Ba2Sn3O8 (C2/m), (001)-plane biaxial strain: -1.5%
functional: HISS
minimum optical phonon frequency ω_min at the Γ point (imaginary modes negative): 97.33 cm-1

Al7P2As3Bi2 (R3m)
functional: DFT-PBEsol
minimum optical phonon frequency ω_min at the Γ point (imaginary modes negative): 24.87 cm-1